First-principles data

scalar-relativistic r²SCAN gives an isolated pair of neutral Ir and Au atoms (lowest electronic state found) a HOMO eigenvalue at an interatomic distance of 0.45 Å of -3.74 eV, a HOMO eigenvalue at an interatomic distance of 0.5 Å of -4.87 eV, a HOMO eigenvalue at an interatomic distance of 0.6 Å of -5.43 eV, a HOMO eigenvalue at an interatomic distance of 0.7 Å of -5.87 eV, a HOMO eigenvalue at an interatomic distance of 0.8 Å of -5.52 eV and a HOMO eigenvalue at an interatomic distance of 0.9 Å of -5.22 eV.
r²SCAN on r²SCAN+rVV10 geometries gives an O atom (in C6H15O3Si; bonded to C and Si, and to Zn of the surface) of reacted Si(OEt)4 (split into C6H15O3Si (on O and Zn) and C2H5O (on Zn)) on bare amorphous InGaZnO4 (coverage 0.86 per nm²) (remark: one small patch, and a learned potential made the glass; other products may be lower) an O Bader charge (ground state) of -1.38 e, a QTAIM charge of O in the presence of the core hole, including the hole's charge of -0.81 e and a Bader electron gain ΔN of the adsorbate in response to core ionization (overestimates the transferred charge) of 0.16.
rev-vdW-DF2 predicts that pseudomorphic Ag on clean Ti-terminated TiN(111) (remark: the same calculation in r2SCAN+rVV10 missed its lab check on wetting; the slab's magnetism may be an artefact) has an energy per atom to add ML 1, referenced to strain-free bulk metal (negative if wetting) of -0.61 eV, a per-atom energy of added monolayer 2 with the unstrained bulk metal as zero of -0.03 eV, a per-atom energy of added monolayer 3 with the unstrained bulk metal as zero of 0.05 eV, an excess surface energy of the monolayer-covered substrate over the bare substrate, bulk-metal reference of -1.27 J/m^2 and an energy released per atom on forming the first monolayer from free gas-phase atoms (positive if exothermic) of 3.38 eV.
r²SCAN+rVV10 gives the etch step H(g) → H (on the site's own Si), with the surface's Ge-Si parted (the first reaction of H• near the Si-Ge dimer bond of (*Ge)2(*GeH)SiH; Ge in place of three of the site's Si neighbours) on Si(100)-(2×1), with one H on each dimer atom (1.18 nm² cell) (remark: this method missed its lab check on barriers; another bond may react more easily; no saddle was found; semilocal DFT tends to lower or remove radicals' barriers) an activation barrier relative to the initial state of 0.00 eV.
r²SCAN gives wurtzite AlN with B on 4.17% of the cation sites ((0001) film at +2% biaxial strain, one quasi-random Al46B2N48 cell) (remark: not checked against measurements) an a of 3.148 Å and a c of 4.889 Å.
ωB97M-V//ωB97X-D3(BJ) gives the gas-phase ion-pair formation e⁻ + Si(OH)3(OEt) → Si(OH)3⁻ + OEt⁺ (rearranged) + e⁻ (remark: not checked against measurements) a thermochemical threshold at 0 K of 10.14 eV.
ωB97M(2)//PBE0-D3(BJ) gives the gas-phase reaction Fe(dmap)3 + H2O → Fe(OH)(dmap)2 + Hdmap (dmap: 1-dimethylamino-2-propoxo) (remark: not checked against measurements; the saddle lies below the separated products; the reactants first form a complex; the barrier from the reactants' complex may be much higher) an apparent enthalpy barrier of the single step at 298 K, relative to infinitely separated reactants of -2.3 kJ/mol.
r²SCAN+rVV10 gives the etch step (*O)SiF3 + *Si-F → *O-*Si + SiF4(g) (SiF4 leaving, with a neighbour's F; once the site has reacted with 2 HF) on (101) surface of α-cristobalite SiO2 with 4.9 F/nm² (1.63 nm² surface cell) an interatomic Si-F distance in the activated complex (bond made by the reaction) of 1.73 Å, a silicon-fluorine distance in the transition-state geometry, for the bond that breaks of 1.98 Å, a silicon-oxygen distance in the transition-state geometry, for the bond that breaks of 1.87 Å and a minimum possible magnitude of the TS imaginary frequency of 67 cm⁻¹.
BEEF-vdW on rescaled rev-vdW-DF2 geometries gives N_Si in RhSi(011) (MnP type, Si termination, depth 1.4 Å) (N relaxes to an off-site position, axes chosen so that b < a < c) (remark: the same calculation in rev-vdW-DF2 missed its lab check on pure metals) a formation energy of substitutional N at the Si site relative to NH3(g) − 3/2 H2(g) and Si(s) of 3.80 eV and a segregation energy relative to the equivalent site 4.2 Å below the surface (negative if this site is favored) of -0.74 eV.
PBEsol on HSE06 geometries predicts that a vacancy of Zr in ZrSiO4 [I41/amd] (charge -3, spin 1/2, about Cs symmetry, nucleus: Zr with 8 O at 2.13 to 2.28 Å, 4.59 Å from the atom with the most spin) (remark: this charge is never the stable one; the state is in doubt; the isotropic part is numerically unsure by about 3 MHz; the isotropic part lacks core polarization) has an isotropic ⁹¹Zr HFCC of 0.96 MHz.
PBEsol on rescaled r²SCAN geometries gives an isolated 1.4 nm thick (110) slab of elemental tantalum [Im-3m, cubic] (d = 6 ML, current parallel to [1-1-1], T = 300 K) (remark: not checked against measurements) a width-normalised ballistic conductance for a chemical potential shift of -0.2 eV of 25.7 G₀/nm, a width-normalised ballistic conductance for a chemical potential shift of -0.1 eV of 24.5 G₀/nm, a width-normalised ballistic conductance for a chemical potential shift of +0.1 eV of 24.3 G₀/nm and a width-normalised ballistic conductance for a chemical potential shift of +0.2 eV of 23.8 G₀/nm.
r²SCAN gives Au impurity in tungsten silicide [I4/mmm, tetragonal] (element-rich limits at μi = μi(pure element) or where a vacancy formation energy reaches zero, other compounds neglected) (remark: this method missed its lab check; may not be converged with the cell's size; this route is in doubt) an equilibrium activation energy for diffusion by the W vacancy mechanism, relative to its most stable site (W-rich limit) of 11.68 eV, an activation energy for Si-vacancy-mediated diffusion at equilibrium under W-rich conditions, referenced to the most stable site of 2.52 eV, an activation energy for W-vacancy-mediated diffusion at equilibrium under Si-rich conditions, referenced to the most stable site of 9.34 eV and an equilibrium activation energy for diffusion by the Si vacancy mechanism, relative to its most stable site (Si-rich limit) of 2.99 eV.
r²SCAN+rVV10 predicts that the reaction OH(surface) + HBr(g) → Br(surface) + H2O(g) on hydroxylated h-La2O3(0001) (rearranged, surface OH) after OH → Br substitution at 0.8 nm⁻² (1.20 nm² surface cell) (remark: not checked against measurements) has a mean ΔE_rxn from zero up to this coverage of -1.68 eV.
r²SCAN gives an In atom (bonded to 6 O; 3.75 Å from the defect) at an O vacancy holding one H (charge -1; as H on metal; the missing O was bonded to 3 In and 1 Zn; nearest metals Ga at 1.6 Å, In at 1.7 Å, In at 2.4 Å, Zn at 3.0 Å and In at 3.6 Å) in amorphous 2:1:1 indium-gallium-zinc oxide (remark: such values missed their lab check, which had only other elements; a learned potential made the glass; metals trap two of the electrons, and in HSE06 such forms are almost never as stable as charge +1; the sign means little, as η is near 1) a C_Q(¹¹⁵In) of 141 MHz and a quadrupolar asymmetry of 0.93.
transition-state theory on ωB97M-V//r²SCAN+rVV10 predicts that the reaction [C7H5O2]* + Ru(EtCp)2 → EtCp* + [C7H5O2]Ru(EtCp) (Ru(EtCp)2 = bis(ethylcyclopentadienyl)ruthenium) at a full inhibitor layer of benzoic acid (bound by PhCOOH + NH2* → C7H5O2* + NH3; 4.3 per nm²), less one molecule per cell, on a-Si3N4 with an areal density of 4.3 per nm² for NH2 and 4.3 per nm² for NH (at a gas pressure of 10 Pa, in a 1.16 nm² simulation cell) (remark: not checked against measurements; from a constrained structure, not a true saddle; its edge-sharing tetrahedra may be unusually reactive; one patch of a glass that a learned potential made; the final products' energy is unknown; the slab has a lower form; with estimated vibrations) has a log10 of net reaction events per site per second at 150 °C, disregarding competing reactions of -74.6, a log10 of net reaction events per site per second at 250 °C, disregarding competing reactions of -60.6 and a log10 of net reaction events per site per second at 350 °C, disregarding competing reactions of -51.1.
HSE predicts that a Si vacancy with added 4 H near the interface of nitrided SiO2 on 4H-SiC(11-20) (4H-SiC side, 2.2 Å from interface no. 1) (remark: one site in one model; a nearby site is lower; a lower state of another sort isn't counted; not checked against measurements) has a binding energy (positive if bound) relative to 4 separate atoms of interstitial H 6.8 Å into the 4H-SiC (Fermi level at the CBM of 4H-SiC) of 9.37 eV.
r²SCAN gives Pca21-phase ZrO2 with tin on 6.25% of its cation sites and charge-uncompensated vacancies on 1.56% of its O sites (stress-free, Zr30Sn2O63 SQS supercell, one configuration) (remark: not checked against measurements) a ⟨ε^S⟩, static relative permittivity of 26.5, an average high-frequency dielectric constant ε∞ of 5.11, a static k value along the long a-axis at fixed strain of 22.0, a clamped static relative permittivity along b of 27.9 and an εcc(0) at fixed strain, c being the polar axis of 29.5.
PBE0-D3(BJ)//ωB97X-D3(BJ) predicts that the electron-induced cleavage of a free TiF4(OH2) molecule into neutral TiF4, the H2O⁺ fragment ion and 2 outgoing electrons (remark: not checked against measurements) has a thermochemical threshold at 0 K of 12.84 eV.
HSE06 on r²SCAN+rVV10 geometries predicts that a vacuum-separated HfO2 (101) slab containing 5 cation planes and constructed from the non-centrosymmetric orthorhombic structure (space group Pca2_1) (bulk polarization along c, pristine surfaces) (remark: not checked against measurements; it may have no barrier to the lower form; only metastable) has an E_vac at the face with positive polarisation charge referenced to E_vac at the face with negative polarisation charge of -1.26 eV.
transition-state theory with Eckart tunneling on CCSD(T)//ωB97X-D3(BJ) predicts that the protonolysis reaction TaF5 + HN(CH3)2 → Ta(N(CH3)2)F4 + HF in the gas phase (remark: the same calculation in ωB97M-V missed its lab check on rates; the pair may be trapped as a complex; its basis overbinds saddles with such heavy atoms, so the barrier is probably too low) has a log10(k∞/cm³ molecule⁻¹ s⁻¹) at 100 °C of -18.2, a log10(k∞/cm³ molecule⁻¹ s⁻¹) at 200 °C of -17.2, a log10(k∞/cm³ molecule⁻¹ s⁻¹) at 300 °C of -16.5 and a log10(k∞/cm³ molecule⁻¹ s⁻¹) at 400 °C of -15.9.
harmonic transition-state theory on rev-vdW-DF2 gives the Ti(CH3)Cl3* + SiCl3* → Ti(CH3)Cl2* + SiCl4* step on the (111) surface of C54-phase TiSi2 with Si termination (remark: this method missed its lab check on barriers; only an estimate, as no saddle converged) a log10 of the site-normalized forward rate constant in s⁻¹ at unit coverages, 200 °C of -1.9, a log10 of the site-normalized forward rate constant in s⁻¹ at unit coverages, 300 °C of 0.6 and a log10 of the site-normalized forward rate constant in s⁻¹ at unit coverages, 400 °C of 2.3.
BEEF-vdW on rev-vdW-DF2 geometries gives an ordered monolayer of the sulfonic acid C8H18O3S (R-SO3H → RSO3* + ½ H2, R = octyl) on clean cobalt (0001) surface (3.81 molecules/nm², 1 per cell) (remark: not checked against measurements) a grafting energy per molecule from the vapour onto the ungrafted surface (favourable when negative) of -1.27 eV and a substrate work function before coating of 5.14 eV.
ωB97M-V/SMD//B3LYP-D4 with no outer waters and a literature proton hydration energy gives the formation of neutral [Fe(C6H4O2)(OH)(H2O)3] and H⁺ from the [Fe(C6H4O2)(H2O)4]⁺ cation in water (ligand, in any protonation state: catecholate) (remark: this method missed its lab check; the method's mean absolute error on like measurements is 4.1 log units; a ligand is largely a radical, so the oxidation state is only formal) a −log₁₀ Ka (T = 25 °C) of 7.8 and a ΔG°_rxn(25 °C) of 44.7 kJ/mol.
r²SCAN predicts that a vacancy of As next to interstitial H in zinc-blende GaAs [F-43m] (charge +2, atom: Ga with 3 As at 2.39 to 2.40 Å, 2.9 Å from the defect) has a net Bader charge on Ga in the ground state of 0.64 e and a Ga Bader charge variation ΔQ with respect to the perfect lattice of -0.03 e.